Computed values

Crystal; Space group; System; expt.; Theory; Result
3C-SiC; -; +1% equibiaxial strain in (001); -; PBEsol+D3; min. optical phonon freq. at Γ (imag. as negative) 798.8 cm⁻¹
one-dimensional long-period superstructure PdCu3; P4/mmm; -; PdCu3 (Fm-3m): band gap 0 eV (a metal, no gap); r2SCAN; computed electronic band gap 0.00 eV